Crystal; Symmetry; Functional; Result
TiSnO4; I-4m2; r²SCAN; "average Ti vibrational frequency ω_av 302 cm-1; average Sn vibrational frequency ω_av 217 cm-1; average O vibrational frequency ω_av 446 cm-1"
BiSb2Te3; P-3m1; r2SCAN+rVV10; "phonon band center 88 cm-1; Debye temperature from the mean phonon frequency 169 K; widest gap in the phonon density of states 0 cm-1; vibrational zero-point energy 16.4 meV/atom; c_v at 298 K 0.176 J/(g K)"
NiMn2O6; P-31m; r2SCAN+U; "phonon band center 387 cm-1; Debye temperature from the mean phonon frequency 743 K; widest gap in the phonon density of states 65 cm-1; vibrational zero-point energy 72.1 meV/atom; c_v at 298 K 0.627 J/(g K)"
LaPS; Pnma; r²SCAN; "phonon band center 190 cm-1; Debye temperature from the mean phonon frequency 364 K; widest gap in the phonon density of states 0 cm-1; vibrational zero-point energy 35.3 meV/atom; c_v at 298 K 0.343 J/(g K)"
Ho2SiO5; P21/c; r²SCAN; "average Ho vibrational frequency ω_av 139 cm-1; average Si vibrational frequency ω_av 597 cm-1; average O vibrational frequency ω_av 473 cm-1"
BaF; Fddd; r²SCAN; "average Ba vibrational frequency ω_av 79 cm-1; average F vibrational frequency ω_av 188 cm-1"
cubic CoGe; -; r²SCAN; "average Co vibrational frequency ω_av 198 cm-1; average Ge vibrational frequency ω_av 190 cm-1"
ordered Hg0.2Cd0.8O; C2/m; r²SCAN; "phonon band center 211 cm-1; Debye temperature from the mean phonon frequency 406 K; widest gap in the phonon density of states 0 cm-1; vibrational zero-point energy 39.3 meV/atom; c_v at 298 K 0.307 J/(g K)"
BiCsO2; C2/c; r²SCAN; "average Cs vibrational frequency ω_av 64 cm-1; average Bi vibrational frequency ω_av 105 cm-1; average O vibrational frequency ω_av 342 cm-1"
BiCuO3; Pnma; r²SCAN; "average Bi vibrational frequency ω_av 110 cm-1; average Cu vibrational frequency ω_av 283 cm-1; average O vibrational frequency ω_av 428 cm-1"
NiAs-type SnAu; -; r²SCAN; "average Au vibrational frequency ω_av 76 cm-1; average Sn vibrational frequency ω_av 99 cm-1"
CrN; P63/mmc; r²SCAN; "average Cr vibrational frequency ω_av 291 cm-1; average N vibrational frequency ω_av 555 cm-1"
antiperovskite Li3OBr; -; r²SCAN; "average Li vibrational frequency ω_av 338 cm-1; average O vibrational frequency ω_av 351 cm-1; average Br vibrational frequency ω_av 106 cm-1"
MnY2F8; C2/m; r2SCAN+U; "average Y vibrational frequency ω_av 197 cm-1; average Mn vibrational frequency ω_av 159 cm-1; average F vibrational frequency ω_av 296 cm-1"
Sn2BF7; Pnma; r2SCAN+rVV10; "average Sn vibrational frequency ω_av 123 cm-1; average B vibrational frequency ω_av 894 cm-1; average F vibrational frequency ω_av 297 cm-1"
Ba2InGaS5; Cmc21; r2SCAN+rVV10; "average Ba vibrational frequency ω_av 91 cm-1; average In vibrational frequency ω_av 112 cm-1; average Ga vibrational frequency ω_av 172 cm-1; average S vibrational frequency ω_av 221 cm-1"
Gd7LuO12; I212121; r²SCAN; "average Gd vibrational frequency ω_av 143 cm-1; average Lu vibrational frequency ω_av 137 cm-1; average O vibrational frequency ω_av 388 cm-1"
C2H8B2F6LiNO; Cmcm; r2SCAN+rVV10; average F vibrational frequency ω_av 360 cm-1
Mg2ZrO4; C2/m; r²SCAN; "average Mg vibrational frequency ω_av 353 cm-1; average Zr vibrational frequency ω_av 216 cm-1; average O vibrational frequency ω_av 441 cm-1"
half-Heusler BiPdHo; -; r²SCAN; "phonon band center 106 cm-1; Debye temperature from the mean phonon frequency 203 K; widest gap in the phonon density of states 0 cm-1; vibrational zero-point energy 19.7 meV/atom; c_v at 298 K 0.152 J/(g K)"
GaScLa2O6; P21/c; r²SCAN; "average La vibrational frequency ω_av 129 cm-1; average Sc vibrational frequency ω_av 312 cm-1; average Ga vibrational frequency ω_av 234 cm-1; average O vibrational frequency ω_av 390 cm-1"
Bi2Mn2Ca; P21/m; r²SCAN; "phonon band center 112 cm-1; Debye temperature from the mean phonon frequency 214 K; widest gap in the phonon density of states 11 cm-1; vibrational zero-point energy 20.7 meV/atom; c_v at 298 K 0.213 J/(g K)"
Nd3Sb5O12; I-43m; r²SCAN; "average Nd vibrational frequency ω_av 140 cm-1; average Sb vibrational frequency ω_av 164 cm-1; average O vibrational frequency ω_av 395 cm-1"
gamma-P3N5; -; r²SCAN; "average P vibrational frequency ω_av 558 cm-1; average N vibrational frequency ω_av 705 cm-1"